First-principles data

ordered HgSn₀.₅Ge₀.₅As₁.₅P₀.₅ (No. 1); PBEsol; energy of mixing ΔE_mix (reference states: Hg₂SnGeAs₄ and Hg₂SnGeP₄, both in space group I4̄): 1.777 meV atom⁻¹